We ran HSEsol on cobalt substituting for titanium (Co_Ti) in Al₂Ti (space group I4₁/amd, #141) (1/8 substitution) and found that its mean density of states in a window of roughly ±0.4 eV centred on E_F is 0.319 states/eV per atom, its spin polarization ratio near the Fermi energy is -1.61 %, its total magnetic moment per cell is 2.114 μB and its largest on-site spin moment is 1.903 μB. When a neutral selenium vacancy (V_Se) (next to 4 Ni) in AuNi₅Se₈ (space group F4̄3m, #216) (cell size N_atoms = 28) is calculated with HSE12s, the mean density of states in a window of roughly ±0.4 eV centred on E_F is 0.363 states/eV per atom. When a neutral arsenic-on-phosphorus antisite (As_P) in As₄Ba₃P₂Sr₃ (space group P6̄2m, #189) (36-atom supercell, referenced to the pure elements) is calculated with PET-MAD-S 1.6 (machine-learned potential), the E_form is -0.11 eV. When a (112̄0) slab of La₂NiO₆Zn (space group R3̄, #148) (film thickness 8.2 Å) is calculated with GGA-PBEsol, the ionization potential (IP) is 6.05 eV.